Computed values

Compound  Symmetry  Theory  Remark  Result
AuCu3-type UAl3  -  HSEsol  not the ground state  DOS within ~0.2 eV of EF 0.392 states/eV per atom; spin polarization P close to the Fermi level 8.50 %; largest atomic spin magnetic moment 2.333 μB
HfNiSi2  Cmcm  DFT-PBEsol  -  θD from elastic constants 418.8 K